DFT results

With LAK on r2SCAN geometries, we obtain for an O atom (bonded to 2 In and 2 Zn; 2.63 Å from the defect) at an O vacancy (charge 0; the missing O was bonded to 1 In and 3 Zn; nearest metals Zn at 1.5 Å, Zn at 1.5 Å, In at 2.1 Å, Zn at 2.5 Å and Zn at 3.0 Å) in amorphous In-Zn oxide (In:Zn = 1:3) (remark: such values missed their lab check; a learned potential made the glass; it may ionize in a larger cell) a ¹⁷O QCC (C_Q) of 3.52 MHz.